Calculated properties

formula, symmetry, system, method, remark, result
iPr-dad adsorbed on Si-terminated CoSi2(111), -, "iPr-dad: 1,4-diisopropyl-1,4-diazabutadiene", optB88-vdW//rev-vdW-DF2, the same calculation in rev-vdW-DF2 missed its lab check on binding energies, harmonic Gibbs free energy of adsorption at 10 Pa and 200 °C -0.89 eV; harmonic Gibbs free energy of adsorption at 10 Pa and 300 °C -0.55 eV; harmonic Gibbs free energy of adsorption at 10 Pa and 400 °C -0.23 eV
MoCl5* + SiCl3* -> MoCl4* + SiCl4* on Si-terminated Mo3Si (110), -, -, harmonic transition-state theory on rev-vdW-DF2, this method missed its lab check on barriers; a lower minimum than the products' lies just after the saddle, "300 °C reverse rate constant per site at unit coverages, log10(k/s⁻¹) 13.1"
gas-phase reaction In(OEt) → In(OH) + C2H4, -, -, ωB97M(2)//PBE0-D3(BJ), not checked against measurements, one-step enthalpic barrier at 298 K 257.8 kJ/mol
zinc-blende GaP, F-43m, "Mg on Ga's site, charge -1, no free-carrier scattering, 1e20 defects/cm³", PBEsol (partly with r2SCAN force constants) + T-matrix and Boltzmann transport, the same calculation in r2SCAN missed its lab check on dopants that give free carriers, mean phonon-defect scattering rate at 0.5 THz (mass perturbation only) 0.0046 ns⁻¹; mean phonon-defect scattering rate at 1 THz (mass perturbation only) 0.078 ns⁻¹; mean phonon-defect scattering rate at 1.5 THz (mass perturbation only) 0.45 ns⁻¹; mean phonon-defect scattering rate at 2 THz (mass perturbation only) 1.8 ns⁻¹; mean phonon-defect scattering rate at 3 THz (mass perturbation only) 22 ns⁻¹
ruthenium monosilicide (RuSi), "Pm-3m, No. 221", "bound Cl–vacancy pair, with the vacancy on the Ru site,, Cl neighbouring 6 Si and 2 Ru, vacancy creation included, Cl from HCl precursor giving off H2, Ru removed to its elemental phase", RPBE on rescaled r2SCAN geometries, not checked against measurements, solution energy without ZPE correction 7.01 eV; heat of solution with the ZPE correction calculated in r2SCAN 7.01 eV
gaseous MoCp(CO), -, name: carbonyl(cyclopentadienyl)molybdenum, ωB97X-D3(BJ), a ground state's spin is unsure, Mo Hirshfeld charge 0.40 e; net Hirshfeld charge on the C₅H₅ ligand -0.13 e; CO ligand charge (Hirshfeld) -0.27 e; Hirshfeld spin population ρ_spin(Mo) 0.92; Hirshfeld ρ_spin(Cp) 0.12; spin population (Hirshfeld) of coordinated CO -0.03
NiAl(110) slab with one P atom substituted at the Al site 2.1 Å below its Al/Ni-terminated surface, -, -, rev-vdW-DF2, this method missed its lab check on pure metals, formation energy of substitutional P at the Al site relative to PH3(g) − 3/2 H2(g) and Al(s) 0.49 eV; segregation energy ΔE_seg referenced to a like site 4.2 Å beneath the surface (negative values favour this site) -0.36 eV
amorphous SiO2, -, "one CO2 molecule, at one cell's lowest site, centred 3.04 Å from the nearest atom of the undisturbed glass, closest contact O to O 3.04 Å, at rest", r2SCAN+rVV10, a learned potential made the glass, net molecular charge (Bader) -0.02 e; internuclear distance of the longest bond in the molecule 1.170 Å; maximum host-atom displacement 0.19 Å; glass-network distortion energy ΔE_dist 0.01 eV